First-principles data

GaCo3Mn2 (space group Immm) by r2SCAN => crystallographic density D_x 8.62 g/cm³, decomposition energy (negative if stable) 30 meV per atom, atomization energy per atom 4.10 eV atom⁻¹, density of states at the Fermi energy 0.80 per eV per atom
Zr18Mo18ON17 (space group P4mm), no spin by r2SCAN => crystallographic density D_x 8.29 g/cm³, atomization energy per atom 6.65 eV atom⁻¹, density of states at the Fermi energy 0.375 per eV per atom